DFT results

| compound | case | theory | remark | ⁶⁷Zn NQCC (C_Q) [MHz] |
|---|---|---|---|---|
| a-InGaZnO4 cooled at a rate of 270 × 10¹² K/s | Zn atom (bonded to 5 O; 3.52 Å from the defect) at an O vacancy (charge 0; the missing O was bonded to 2 In and 2 Zn; nearest metals In at 1.4 Å, Zn at 2.0 Å, Zn at 2.0 Å, Zn at 3.3 Å and Ga at 3.3 Å) | LAK on r2SCAN geometries | such values missed their lab check; a learned potential made the glass; the structure isn't a minimum in HSE06; includes a lasting rearrangement of the glass | -16.3 |